Simulation summary

Crystal & System & Functional & Mean Si-N bond length [Å] & Shortest intermolecular Si-N contact [Å] & Shortest intermolecular Si-C contact [Å] & Shortest intermolecular Si-O contact [Å] \\
\hline
solid CH3NOSi (SMILES O=C=N[SiH3]) & molecular crystal, space group Pnma, Z = 4 & rev-vdW-DF2 & 1.742 & 3.21 & 3.51 & 3.25 \\